DFT results

[transition-state theory on rev-vdW-DF2//r²SCAN+rVV10] Si(110), with one H on each top Si atom, etch step (*Si)SiF3 + HF(g) + HF(g) → *SiH + HF(g) + SiF4(g) (HF breaking the last Si-Si back bond, with a second HF as the proton's relay; once the site has reacted with 2 HF), 1.25 nm² cell (remark: r2SCAN+rVV10 missed its lab check on barriers): common logarithm of the rate coefficient in s⁻¹ for crossing the barrier from the adsorbed state at 25 °C = -15.4, common logarithm of the rate coefficient in s⁻¹ for crossing the barrier from the adsorbed state at 250 °C = -3.1, common logarithm of the rate coefficient in s⁻¹ for crossing the barrier from the adsorbed state at 600 °C = 3.6
[transition-state theory on rev-vdW-DF2//r²SCAN+rVV10] α-cristobalite SiO2(101) with 4.9 single silanols per nm², reaction O-H* + GeMe4 → O-GeMe3* + CH4 (first ligand exchange), 1.63 nm² cell (remark: r2SCAN+rVV10 missed its lab check on barriers): common logarithm of the rate coefficient in s⁻¹ for reaction from the adsorbed state at T = 300 °C = -1.1, common logarithm of the rate coefficient in s⁻¹ for reaction from the adsorbed state at T = 400 °C = 0.7
[transition-state theory on RPBE//r²SCAN+rVV10] otherwise bare Si0.5Ge0.5(001)-2×1 surface, biaxially strained by −2.0% to match the in-plane lattice of Si, reaction SiH2Cl* → SiH2* + Cl* (decomposition of an adsorbed fragment; the group's Cl moves to a surface Si atom that is three or more bonds from its site, and its Si atom bonds to a surface Ge atom that is two bonds from its site) at the two atoms of one dimer (Si-SiH2Cl and Si-Cl), surface supercell of 2.36 nm² (remark: r2SCAN+rVV10 missed its lab check on barriers; a state with two lone dangling bonds may have a lower, spin-polarized form; one random arrangement of the alloy; the reference surface relaxed to a lower form): log10 of k in 1/s for the activated step at a temperature of 400 °C = 4.1, log10 of k in 1/s for the activated step at a temperature of 600 °C = 5.9, log10 of k in 1/s for the activated step at a temperature of 800 °C = 7.0, log10 of k in 1/s for the activated step at a temperature of 1000 °C = 7.8